Simulation summary

## isolated Sb atom on bare Si(100) with tilted surface dimers in p(2×2) order, unreacted with the surface
DFT-PBEsol results
remark: the same calculation in r2SCAN+rVV10 missed its lab check; the intact adatom is only metastable
binding energy against the free atom (positive if bound): 3.28 eV

## amorphous gallium-zinc oxide (1:1 Ga:Zn), H atom (neighbours Ga at 1.63 Å (which has 3 O), Zn at 1.88 Å (3 O); nearest O at 2.82 and 2.92 Å) at an O vacancy holding one H (charge -1; as H on metal; the missing O was bonded to 1 Ga and 2 Zn; nearest metals Ga at 1.7 Å, Zn at 2.0 Å, Zn at 2.3 Å, Zn at 2.8 Å and Ga at 3.6 Å)
HSE06 on r2SCAN geometries results
remark: such values missed their lab check, which had only other elements; a learned potential made the glass; it may ionize in a larger cell; metals trap two of the electrons
quadrupole coupling C_Q of ²H: 0.069 MHz
field-gradient asymmetry η: 0.31

## amorphous AlOF model, ligand transfer F* + HCOOH → HCOO* + HF, which hands HCOO to a top Al atom (originally bonded to 4 F and 2 O), 1.39 nm² cell
r2SCAN+rVV10 results
remark: not checked against measurements; one site of one small amorphous model; the starting site has a lower form
reaction energy (from the separated reactants to the separated products, in the surface's lowest form found): -0.55 eV

## InAs [F-43m], in shear on (110) along [1-10], other stresses relaxed
DFT (r2SCAN) results
shear modulus (at small strain): 18.7 GPa